Calculated properties

trigonal Te (P3121), (10-11) surface, 14.8 Å film
functional: HSE06
work function: 5.4 eV
experiment: Te (hexagonal, P3121): work function 4.95 eV